First-principles data

CdHgPbSe6Zn3 (Cm, no. 8) by RPBE (remark: doubtful: it includes the strain energy of another functional's geometry) → excess enthalpy over a mechanical mixture of Cm PbCd2Zn3Se6 and Cm PbHg2Zn3Se6 6.185 meV per atom